Simulation summary

Within DFT-r2SCAN, the recoil ejection of GeBr2 from the surface of initially bare Ge(100), with buckled dimers (p(2×2)), then modified (added Br: 12.5 per nm²) (kick along the outward normal to the group GeBr2 as a whole, which has 2 Ge-Ge bonds to the surface and whose Ge lies 1.57 Å below the highest atom, 1.28 nm² cell at 0 K) (remark: Bader's method divides the host's own bonds unreliably) is found to have a pre-kick Bader charge of the kicked Ge of 0.79 e and a mean partial charge from Bader analysis on the germanium attached to it before momentum transfer of 0.58 e.